1. IGZO (InGaZnO<sub>4</sub>) in R3m, neutral In vacancy defect, 28-atom cell: r²SCAN net spin magnetic moment per cell 3 μ_B, largest local magnetic moment (spin contribution) 0.478 μ_B
2. gold(I) bromide (AuBr) in P4<sub>2</sub>/ncm, nanosheet, 3 layers: HSE06@PBE theoretical energy band gap 2.51 eV
3. Mn<sub>3</sub>Ir, (0001) thin film, about 8 Å thick, with Mg for the outermost Mn: GGA-PBEsol D(E) averaged from about 0.2 eV below to about 0.2 eV above E<sub>F</sub> 1.016 states/eV per atom
4. KNaTaNbO<sub>6</sub> in F-43m: GGA-PBEsol volume per atom 12.5 Å3/atom
5. Ba<sub>3</sub>SSe<sub>2</sub> in P-6m2, neutral Se self-interstitial, 36-atom cell, from the pure elements: SevenNet-l3i5 (machine-learned potential) defect formation enthalpy ΔH<sub>f</sub> 0.16 eV
6. Ga<sub>4</sub>PAs<sub>2</sub>Sb in Pmm2: LDA (remark: doubtful: the gap is so narrow that the bands may be inverted) electron effective mass 0.03 m₀
7. WMoS<sub>4</sub> in Cm: PBE+D3(BJ) average spacing between neighboring layers 6.011 Å
8. AlBN<sub>2</sub> in P3m1, (11-20) slab, 8.6 Å film: r²SCAN electron affinity 2.12 eV